DFT results

Within LDA on r2SCAN+rVV10 geometries, a free-standing (101) film of 8 cation layers cut from polar orthorhombic (Pca21) Hf0.5Zr0.5O2 (polar axis c, Hf and Zr in alternate planes, with 2 H2O taken up on each face per 37 Å² cell) (remark: not checked against measurements; it may have no barrier to the lower form; sensitive to the arrangement of H; only metastable) is found to have a vacuum level of the positively polarized surface relative to the negatively polarized surface of -1.85 eV.
a polar o-phase (Pca21) ZrO2 (001) film with 6 layers of metal ions and vacuum on both sides (polar direction [001], 1×2 periodicity, adsorbed F⁻ (positive face) and F substituting for lattice O (negative face), each at 3 per 53 Å² cell) was studied in HSE06 on r2SCAN+rVV10 geometries (remark: not checked against measurements; it may have no barrier to the lower form; only metastable), where its vacuum level of the positively polarized surface relative to the negatively polarized surface equals -0.27 eV.
Within r2SCAN on r2SCAN+rVV10 geometries, a polar o-phase (Pca21) HfO2 (101) film with 8 layers of metal ions and vacuum on both sides (polar along c, each face carrying 3 HCl per 36 Å² surface cell) (remark: not checked against measurements; it may have no barrier to the lower form; sensitive to the arrangement of H; only metastable) is found to have a vacuum level of the positively polarized surface relative to the negatively polarized surface of -0.60 eV.